compound; method; remark; result
Sb dissolved in Cu at 385°C under −1.5 GPa; DFT-PBEsol; positive pressure is hydrostatic tension; "Eb(solute–vacancy) 0.483 eV; jump-rate prefactor 3.22 THz"
Bi dissolved in Ag at 320°C under +1.5 GPa; DFT-PBEsol; positive pressure is hydrostatic tension; "Eb(solute–vacancy) 0.256 eV; jump-rate prefactor 1.87 THz"
Pb dissolved in Ag at 360°C under +0.6 GPa; LDA; positive pressure is hydrostatic tension; "Eb(solute–vacancy) 0.426 eV; jump-rate prefactor 1.74 THz; log₁₀ D_solute (cm²/s) -13.99"
iridium containing trace antimony at 800 °C; DFT-PBEsol; -; "Eb(solute–vacancy) 0.683 eV; relaxation volume of the impurity atom 5.04 Å³; jump-rate prefactor 2.22 THz"
Tl dissolved in Cu at 253°C under −0.8 GPa; DFT-PBEsol; positive pressure is hydrostatic tension; "Eb(solute–vacancy) 0.413 eV; relaxation volume of the impurity atom 11.5 Å³"
Tl dissolved in Ag at 370°C under +0.2 GPa; DFT-PBEsol; positive pressure is hydrostatic tension; "Eb(solute–vacancy) 0.174 eV; activation energy for vacancy–solute exchange 0.349 eV"
Sn in Ag at 500 °C and +0.6 GPa; DFT-PBEsol; positive pressure is hydrostatic tension; "Eb(solute–vacancy) 0.181 eV; activation energy for vacancy–solute exchange 0.483 eV; relaxation volume of the impurity atom 4.71 Å³"
Zr dissolved in Cu at 300°C under −0.8 GPa; LDA; positive pressure is hydrostatic tension; "Eb(solute–vacancy) 0.457 eV; relaxation volume of the impurity atom 11.5 Å³; jump-rate prefactor 4.95 THz; log₁₀ D_solute (cm²/s) -17.08"